Computed values

We ran r²SCAN on thortveitite-type Ca2As2O7 (space group C2/m) (remark: has imaginary modes) and found that its frequency of the most unstable phonon mode is -78 cm-1, its highest phonon frequency ω_max is 981 cm-1 and its highest zone-center longitudinal optical phonon frequency is 981 cm-1.

When InNb3O9 (space group P21) is calculated with r²SCAN (remark: has imaginary modes), the frequency of the most unstable phonon mode is -16 cm-1, the highest phonon frequency ω_max is 959 cm-1 and the highest zone-center longitudinal optical phonon frequency is 959 cm-1.

When LaScO3 (lanthanum scandate) (space group I4/mcm) is calculated with r²SCAN (remark: has imaginary modes), the frequency of the most unstable phonon mode is -158 cm-1, the highest phonon frequency ω_max is 745 cm-1 and the highest zone-center longitudinal optical phonon frequency is 745 cm-1.

We ran r²SCAN+U on Rb2NaNiF6 (space group I4/mmm) (remark: has imaginary modes) and found that its frequency of the most unstable phonon mode is -71 cm-1, its highest phonon frequency ω_max is 647 cm-1 and its highest zone-center longitudinal optical phonon frequency is 647 cm-1.

When BaPbF6 (barium hexafluoroplumbate) (space group R-3m) is calculated with r²SCAN (remark: has imaginary modes), the frequency of the most unstable phonon mode is -63 cm-1 and the highest phonon frequency ω_max is 538 cm-1.

When cubic hafnium oxide (space group Fm-3m) is calculated with r²SCAN (remark: has imaginary modes), the frequency of the most unstable phonon mode is -230 cm-1, the highest phonon frequency ω_max is 709 cm-1 and the highest zone-center longitudinal optical phonon frequency is 634 cm-1.

When Sr2Al2O5 (space group Ima2) is calculated with r²SCAN (remark: has imaginary modes), the frequency of the most unstable phonon mode is -78 cm-1, the highest phonon frequency ω_max is 899 cm-1 and the highest zone-center longitudinal optical phonon frequency is 899 cm-1.

We ran r²SCAN on LaTaO4 (space group Cmc21) (remark: has imaginary modes) and found that its frequency of the most unstable phonon mode is -23 cm-1, its highest phonon frequency ω_max is 901 cm-1 and its highest zone-center longitudinal optical phonon frequency is 851 cm-1.